First-principles data

trigonal Cd5P2I4(10-10) surface (P31m, No. 157) | r2SCAN+rVV10 | γ_surf: 0.32 J/m^2
monoclinic PrSb3S6(10-1) surface (P21/m, No. 11) | r2SCAN+rVV10 | γ_surf: 0.29 J/m^2
hexagonal Rh-Sn-Bi compound Rh3Sn2Bi(10-11) surface (P6/mmm, No. 191) | r2SCAN (remark: perhaps lowered by a distortion) | γ_surf: 1.23 J/m^2
orthorhombic indium gallium nitride In4GaN5(100) surface (Pna21, No. 33) | r2SCAN+rVV10 | γ_surf: 1.69 J/m^2
monoclinic scandium borate(33-1) surface (C2/c, No. 15) | r2SCAN | γ_surf: 0.94 J/m^2
cubic niobium gallium germanide Nb12GaGe3(100) surface (Fm-3, No. 202) | r2SCAN | γ_surf: 2.15 J/m^2
monoclinic Rb2CdSiTe4(110) surface (C2, No. 5) | r2SCAN+rVV10 | γ_surf: 0.18 J/m^2
rhombohedral lithium lanthanum antimonide Li6LaSb3(10-14) surface (R-3m, No. 166) | r2SCAN | γ_surf: 0.52 J/m^2
ScAl7N8 (Cm), (023) surface | r2SCAN | γ_surf: 2.19 J/m^2
Mn3Ni2Rh (P-3m1), (10-10) surface | r2SCAN | γ_surf: 2.34 J/m^2
epsilon-gallium selenide(10-17) surface | r2SCAN+rVV10 (remark: perhaps lowered by a distortion) | γ_surf: 0.72 J/m^2
tetragonal Fe-Ir compound FeIr8(301) surface (I4/mmm, No. 139) | r2SCAN | γ_surf: 2.43 J/m^2
tetragonal potassium tantalum nitride KTaN2(100) surface (I-42d, No. 122) | r2SCAN | γ_surf: 1.75 J/m^2
orthorhombic (BF3)(PF3) (P212121, No. 19), (011) surface | r2SCAN+rVV10 (remark: perhaps lowered by a distortion) | γ_surf: 0.07 J/m^2
FrPbAt3 (R-3c), (01-12) surface | r2SCAN+rVV10 | γ_surf: 0.18 J/m^2
orthorhombic yttrium tantalum boride YTaB4(211) surface (Pbam, No. 55) | r2SCAN | γ_surf: 2.28 J/m^2